Calculated properties

formula & space group & system & method & remark & result & lab value \\
\hline
rock-salt PbTe & - & point defect Sb_Te, 1 of 16 replaced & GGA-PBE & doubtful: it includes the strain energy of another functional's geometry & energy of substitution 1.32 eV & - \\
SnGe3 & R3m, no. 160 & (11-20)-oriented surface, hydrogen-terminated film, 4.2 Å thick & GGA-PBEsol & - & E_vac − E_CBM 3.29 eV & - \\
anti-CdI2-type Ta2C & - & (10-10)-oriented surface, 16.1-Å-thick slab & GGA-PBE & - & DOS near EF (about ±0.2 eV) 0.582 states/eV per atom & - \\
GeSiN2O & Cm, no. 8 & point defect In_Si, 1 of 6 replaced & GGA-PBE & - & lattice parameter a 5.762 Å; lattice constant b 9.382 Å; c 5.119 Å; mean distance between the dopant and its 4 nearest neighbours 2.069 Å; volumetric strain based on volume per atom 5.676 % & - \\
Zn5S2Se3 & I-4m2 & (100) surface, 8.0 Å film & GGA-PBE & - & mean nearest-neighbour (NN) spacing 2.359 Å; slab thickness between the outermost nuclei 6.548 Å; shortest interatomic distance 2.299 Å & - \\
In2Ga2Sr & Imm2, no. 44 & (010)-oriented surface, 4.9-Å-thick slab & PBE+D4 & - & E_vac − EF 3.93 eV & - \\
NiFe5 & Cmmm, no. 65 & (010)-oriented surface, 7.8-Å-thick slab & EAM (force field) & - & surface energy per unit area 1.61 J/m² & - \\
D019 InTi3 & P6_3/mmc, no. 194 & (0001)-oriented surface, 7.1-Å-thick slab & GGA-PBE & doubtful: it includes the strain energy of another functional's geometry & surface energy per unit area 1.73 J/m² & - \\
K & - & (0001)-cut slab, roughly 8 Å in thickness, outermost K sites occupied by Na & r2SCAN+D3(BJ) & - & E_vac − EF 2.68 eV & - \\
NbVAs2Cl2 & P2/m, no. 10 & point defect Ta_Nb, 1 of 4 replaced & GGA-PBEsol & - & DOS near EF (about ±0.4 eV) 0.433 states/eV per atom; total magnetic moment per cell 0.000 Bohr magnetons & - \\
Al4NiCoRh2 & P4/mmm, no. 123 & neutral point defect Al_Co, pure-element reservoirs, 32-atom supercell & GGA-PBEsol & - & energy of formation 1.49 eV & - \\
Li4SiCPN3 & Amm2 & - & vdW-DF-cx & - & harmonic average of the effective mass of holes over crystal directions 0.881 m_e & - \\
Ni2B & I4/mcm, no. 140 & (100)-oriented surface, 5.0-Å-thick slab & GGA-PBE & - & surface energy per unit area 2.52 J/m² & - \\
Mo5Ta & Cmmm, no. 65 & point defect Pb_Mo (next to 4 Mo and 4 Ta), 20% Pb substitution & r2SCAN+SOC & - & DOS near EF (about ±0.4 eV) 0.780 states/eV per atom & - \\
AlGa2NP2 & P3m1, no. 156 & (11-20)-oriented surface, 7.3-Å-thick slab & WC & - & ionization energy 5.44 eV & - \\
TiHfPbSrO6 & Pmmm, no. 47 & - & r²SCAN & doubtful: it includes the strain energy of another functional's geometry & mixing enthalpy with respect to P4/mmm Sr2HfTiO6 and P4/mmm Pb2HfTiO6 -0.260 meV per atom & - \\
MnSnCl6 & R3 & sheet, 2 layers & rev-vdW-DF2 & doubtful: the reference from which the result counts may be unsound & ionization energy 6.57 eV & - \\
InSe & R3m, no. 160 & two-dimensional crystal, 2-layer slab & optB88-vdW & - & ionization energy 5.89 eV & - \\
Au & - & (111)-cut slab, roughly 12 Å in thickness, outermost Au sites occupied by Pd & GGA-PBEsol & - & E_vac − EF 5.26 eV & - \\
BiSnAu4 & R3, no. 146 & point defect In_Bi, 1 of 4 replaced & GGA-PBEsol & - & DOS near EF (about ±0.4 eV) 0.337 states/eV per atom & - \\
Ge2Sc2SeTe4 & Cm & (010) surface, 8.6 Å film & GGA-PBEsol & - & ionization energy 4.78 eV & - \\
Cu & Fm-3m & - & GGA-PBEsol & - & bulk modulus K 166 GPa & bulk modulus = 138 GPa (293 K) \\
V3MoO8 & Cm, no. 8 & - & r²SCAN & - & average volume per atom 11.8 Å³/atom & - \\
InS & P6_3/mmc, no. 194 & two-dimensional crystal, layer number N = 1 & r²SCAN & - & ionization energy 6.70 eV & - \\